DFT results

At the PET-MAD-S 1.6+D3(BJ) (machine-learned potential) level, tetragonal ScB4Sb5 (space group I-4) shows a G_VRH of 22.39 GPa, a VRH-averaged elastic modulus E of 61.18 GPa, an elastic stiffness constant C11 of 85.64 GPa, an elastic stiffness constant C12 of 66.52 GPa, an elastic stiffness constant C13 of 65.14 GPa and an elastic stiffness constant C33 of 136.9 GPa.